Simulation summary

| Compound | Space group | Theory | Formation energy [eV atom⁻¹] | observed |
|---|---|---|---|---|
| marcasite-type ruthenium diarsenide | Pnnm | DFT-r2SCAN | -0.46 | - |
| Sr3NpO6 | R-3 | DFT-r2SCAN | -3.26 | Sr3NpO6 (phase not stated): formation enthalpy = -3125.8 kJ/mol (single crystal, 298 K) |
| Ba2Cu2VF12 | P-1 | r2SCAN+U | -3.09 | - |
| Sr2Fe4GeP3 | Amm2 | DFT-r2SCAN | -0.62 | - |
| ZrFe4As2 | P4_2/mnm | DFT-r2SCAN | -0.35 | - |
| CsNaSe | P4/nmm | r2SCAN+rVV10 | -1.34 | - |
| Li2SnN2 | P-3m1 | DFT-r2SCAN | -0.38 | - |
| V12O29 | C2/m | r2SCAN+U | -2.29 | - |